First-principles data

## PtNiCu2 in I4/mmm, Pd substituting for Ni, 1 in 8
r²SCAN results
lattice constant a: 3.694 Å
c-axis length: 7.281 Å
mean dopant–neighbour distance over the 12 closest atoms: 2.638 Å
ΔV_atom/V_atom: 1.471 %

## InSbCl6 in P312, trigonal, Sb_i^{0}, 24-atom cell
rVV10 results
remark: doubtful
net spin magnetic moment per cell: 0.333 Bohr magnetons
max. atomic spin moment ms: 0.061 Bohr magnetons

## Sc2ZrS3 in P63/mmc, hexagonal, Sc_i^{0}, 36-atom cell, from the pure elements
vdW-DF-cx results
remark: doubtful: it includes the strain energy of another functional's geometry
ΔEf: 3.4 eV

## ScSbSe, film with its surfaces parallel to the (110) planes, about 11 Å thick (on the ordered crystal's own axes), with Y for the outermost Sc
GGA-PBEsol results
work function Φ: 3.5 eV

## Sc3Ir2Ga4 in C2/m, monoclinic, (110) slab, 7.8 Å film
vdW-DF-cx results
work function Φ: 4.0 eV

## TiWO3 in C2/m, monoclinic, (100) slab, 10.4 Å film
MS0 results
work function Φ: 4.0 eV

## Cu6ZnO8 in I4/mmm, tetragonal, Se_O, 1 in 16
GGA-PBEsol results
average DOS within approximately ±0.4 eV of the Fermi level: 0.440 states/eV per atom

## Au13Ag3 in Amm2, orthorhombic, Li_Ag (next to 2 Ag and 10 Au), 1 in 6
r²SCAN results
lattice constant a: 8.292 Å
lattice parameter b: 8.230 Å
c-axis length: 8.153 Å
mean dopant–neighbour distance over the 12 closest atoms: 2.874 Å
ΔV_atom/V_atom: -0.630 %

## YPd3Al2 in P63/mmc, hexagonal, Vac_Al^{0}, 36-atom cell, from the pure elements
r²SCAN results
remark: doubtful
ΔEf: 2.3 eV

## Li4ZnN2 in R-3m, rhombohedral
PET-OMAD-S+D3(BJ) (machine-learned potential) results
C44: 45.20 GPa
Poisson's ratio νH in the Hill approximation: 0.217
longitudinal sound velocity vl (polycrystalline): 7.095 km/s
shear sound speed (polycrystalline): 4.265 km/s
θD from the mean sound velocity: 661.2 K

## FeGe3 in P-1, triclinic
GGA-PBEsol results
isotropic shear modulus μ (Hill approximation): 52.05 GPa
Young's modulus (Voigt–Reuss–Hill average): 135.2 GPa
Poisson's ratio νH in the Hill approximation: 0.299
longitudinal sound velocity vl (polycrystalline): 4.945 km/s
shear sound speed (polycrystalline): 2.649 km/s
θD from the mean sound velocity: 354.6 K

## Zr4N in Cmce, orthorhombic, (110) slab, 5.6 Å film
GGA-PBEsol results
specific surface energy: 2.2 J/m2

## Pt3SeS5 in Cm, monoclinic, nanosheet, 2 layers
r²SCAN+rVV10 results
remark: doubtful
VBM depth below vacuum: 5.7 eV

## Pt2CuIn4 in R-3m, rhombohedral, Ag_Pt, 1 in 8
MS-PBEl results
average DOS within approximately ±0.4 eV of the Fermi level: 0.427 states/eV per atom

## CoCu5Al in I4mm, tetragonal, (100) slab, 3.9 Å film
HSE results
remark: doubtful: it includes the strain energy of another functional's geometry
specific surface energy: 1.5 J/m2

## LiBa2CuP2 in P-6m2
GGA-PBEsol results
remark: doubtful: the gap is so narrow that the bands may be inverted
electron band mass: 0.46 m_0

## ZnS in Cm, monoclinic, Ge_S (site 4 of 5), 1 in 20
GGA-PBEsol results
computed electronic gap between occupied and empty levels: 0.000 eV

## Nb4CuSi in P4/mcc, tetragonal, Ag_Cu, 1 in 8
GGA-PBEsol results
average DOS within approximately ±0.4 eV of the Fermi level: 0.876 states/eV per atom

## PtPd3Cu3 in R-3, rhombohedral
EAM (force field) results
volume: 13 Å^3/atom

## InGa5TeSe5, neutral Se vacancy (site 1 of 5) in a sheet, 36-atom cell, from the pure elements
SOGGA results
remark: doubtful: it includes the strain energy of another functional's geometry
ΔEf: 2.6 eV

## CoAuCuSn3 in P-3m1, trigonal, (10-10) slab, 3.5 Å film
PBEsol+DMFT results
largest lasting magnetic moment of any d shell in the paramagnetic regime: 1.138 Bohr magnetons
largest instantaneous d-shell magnetic moment: 1.563 Bohr magnetons
m*/m_band: 3.511

## Mg2FeGa3 in P63/mmc, hexagonal, Ga_Fe^{0}, 36-atom cell
GGA-PBEsol results
average DOS within approximately ±0.4 eV of the Fermi level: 0.482 states/eV per atom
spin polarization P close to the Fermi level: -28.29 %
net spin magnetic moment per cell: 5.351 Bohr magnetons
max. atomic spin moment ms: 1.191 Bohr magnetons

## purple plague (AuAl2) in Fm-3m, Ge substituting for Al, 1 in 16
DFT-LDA results
remark: doubtful: it includes the strain energy of another functional's geometry
substitutional energy: 0.9 eV

## TiPt3S3Se5 in Cm, neutral S-on-Se antisite (site 2 of 5), 24-atom cell
HSE06+D3(BJ) results
computed largest Eg near the Fermi energy: 0.643 eV
computed electronic gap between occupied and empty levels: 0.643 eV